First-principles data

When Nb2MnRu3 intermetallic [P4/mmm] is calculated with PET-OMat-S (machine-learned potential) (remark: not the ground state), the lowest q = 0 optical phonon frequency ν_opt (minus sign if imaginary) is 96.56 cm-1.